DFT results

Q: What does DFT (r2SCAN) give for Sr3Hf2TiPt6 (space group Cmmm)?
A: The mean density of states in a window of roughly ±0.4 eV centred on EF is 0.555 states/eV per atom, the maximum phonon frequency at Γ (simulation cell) is 229.6 1/cm and the mixing enthalpy with respect to P4/mmm SrHfPt2 and P4/mmm SrTiPt2 is 4.084 meV atom⁻¹.

Task: estimate the DFT (r2SCAN) result for Ca2Co2BSi (space group No. 71) (-2% biaxial strain in the (100) plane) (remark: without LO-TO splitting).
Answer: top zone-centre optical mode 863 1/cm

Q: What does DFT (LDA) give for YIn2SbTe6 (space group No. 6)?
A: The enthalpy of formation is -0.5 eV/atom.

Q: What does DFT (PBEsol) give for Mg2ZnO3 (space group No. 129) (+1.5% uniaxial strain along [100])?
A: The calculated direct band gap is 3.095 eV.

Task: estimate the hybrid DFT (HSE06) result for BeCdSeTe (space group No. 25).
Answer: minimum optical phonon frequency ω_min at the Γ point (imaginary modes negative) 68.97 1/cm

Task: estimate the EAM (force field) result for PtAgCu2 (space group No. 139).
Answer: bulk modulus 142 GPa

Task: estimate the SevenNet-0 (machine-learned potential) result for Hf2TiSi6 (space group C222).
Answer: isotropic shear modulus μ (Hill approximation) 56.19 GPa, E_Hill 148.9 GPa, Poisson's ratio (Hill) 0.325, longitudinal wave speed cL in a polycrystal 5.612 km/s, transverse sound velocity vt of the polycrystalline aggregate 2.856 km/s and θD from the mean sound velocity 383.3 K

Q: What does hybrid DFT (HSE06) give for ScGaAl2N4 (space group P3m1) (-1.5% uniaxial strain along [0001])?
A: The calculated direct band gap is 4.384 eV.

Q: What does DFT (PBEsol) give for Sc2Ni4BCSi2 (space group No. 38)?
A: The θD from the mean sound velocity is 574.0 K.

Q: What does DFT (r2SCAN) give for LaZnGaAl2 (space group No. 44)?
A: The enthalpy of formation is -0.5 eV/atom.

Task: estimate the SCAN+rVV10 result for GaAl6P2As5 (space group No. 160).
Answer: conduction-band effective mass 0.33 m_e

Task: estimate the DFT (PBEsol) result for Ca3PBr3 (space group No. 221).
Answer: conduction-band effective mass 0.39 m_e

Q: What does MACE-MPA-0 (machine-learned potential) give for Ce3FeN (space group No. 221) (remark: not the ground state; without LO-TO splitting)?
A: The top zone-centre optical mode is 344 1/cm.

Q: What does LDA+SOC give for Lu2HfN3 (space group P-3m1) (on the lattice of Y2HfN3)?
A: The mean density of states in a window of roughly ±0.2 eV centred on EF is 0.182 states/eV per atom.

Task: estimate the DFT (r2SCAN) result for ZnC4H4S4 (space group No. 5).
Answer: average volume per atom 17 Å³ per atom

Q: What does EAM (force field) give for Zr8Fe3Ni (space group No. 89) (remark: doubtful: it relaxed to a cell whose proportions differ from the given one's by over 8%; without LO-TO splitting)?
A: The top zone-centre optical mode is 268 1/cm.

Task: estimate the r²SCAN+D3(BJ) result for V3S3SeTe2 (space group No. 8) (on the lattice of Mo3S3SeTe2).
Answer: net spin moment 0.3 Bohr magnetons per atom

Task: estimate the DFT (r2SCAN) result for BeAg2TiSe4 (space group No. 121) (on the lattice of BeAg2TiS4).
Answer: minimum optical phonon frequency ω_min at the Γ point (imaginary modes negative) -35.90 1/cm

Q: What does DFT (PBEsol) give for Ba2Ta2O7 (space group Imma)?
A: The minimum optical phonon frequency ω_min at the Γ point (imaginary modes negative) is -28.40 1/cm, the one-third of the trace of the high-frequency dielectric tensor is 4.997 and the long-wavelength refractive index n∞ averaged over polarisation directions is 2.235.

Q: What does DFT (LDA) give for Sc3AsSe3Te3 (space group R3m)?
A: The average volume per atom is 25 Å³ per atom.

Task: estimate the DFT (LDA) result for wurtzite AlP (space group No. 186) (+2% biaxial strain in the (0001) plane).
Answer: total energy per atom referenced to zero strain 9.473 meV atom⁻¹ and mean in-plane normal stress in the tension-positive convention 3.702 GPa

Q: What does AM05 give for NaLi5Br2I4 (space group No. 65) (remark: doubtful: it includes the strain energy of another functional's geometry)?
A: The mixing enthalpy with respect to I4/mmm Na3BrI2 and I4/mmm Li3BrI2 is 4.516 meV atom⁻¹.

Task: estimate the PBEsol+D3(BJ) result for Ba2CdSb2 (space group No. 36).
Answer: average volume per atom 35 Å³ per atom

Task: estimate the DFT (PBEsol) result for AlGa5N6 (space group No. 146).
Answer: average volume per atom 11 Å³ per atom